First-principles data

GdNi2Ga3 (P6/mmm) by r2SCAN meta-GGA -> Ga 4s orbital occupancy per atom 1.0, centroid of the occupied Ga 4s PDOS (EF = 0) -7.18 eV, Ga 4p orbital occupancy per atom 2.4, centroid of the occupied Ga 4p PDOS (EF = 0) -3.68 eV
YbCu₃Fe₄O₁₂ (No. 204) by r²SCAN+U -> Yb 5d orbital occupancy per atom 1.0, centroid of the occupied Yb 5d PDOS (EF = 0) -3.55 eV, Yb 4f orbital occupancy per atom 13.1, centroid of the occupied Yb 4f PDOS (EF = 0) -1.88 eV, Cu 3d orbital occupancy per atom 9.1, centroid of the occupied Cu 3d PDOS (EF = 0) -3.99 eV
SrRhPdBi₂ (No. 11) by r²SCAN+rVV10 -> Bi 6p orbital occupancy per atom 3.5, centroid of the occupied Bi 6p PDOS (EF = 0) -3.21 eV
ErCoSn (Pnma) by r2SCAN meta-GGA -> Sn 5p orbital occupancy per atom 3.2, centroid of the occupied Sn 5p PDOS (EF = 0) -2.80 eV